1. Cr(BF4)F2 (P-1): r2SCAN+U volume 11.8 Å³ per atom
2. orthorhombic NaHgAs (Pnma, orthorhombic): r2SCAN+rVV10 volume 22.7 Å³ per atom
3. monoclinic Y2ZnRuO6 (P2_1/c, monoclinic): HSE volume 11.4 Å³ per atom
4. orthorhombic Ti3GaO (Cmcm, orthorhombic): r²SCAN volume 13.4 Å³ per atom
5. Ba2GeO3 (R-3m): r²SCAN volume 36.3 Å³ per atom
6. Mo16Co13Si19 (Amm2): r²SCAN volume 12.1 Å³ per atom
7. tetragonal TiCo3B (P4/mbm, tetragonal): r²SCAN volume 10.4 Å³ per atom
8. orthorhombic CsFeMoO5 (Pnma, orthorhombic): r2SCANh volume 21.1 Å³ per atom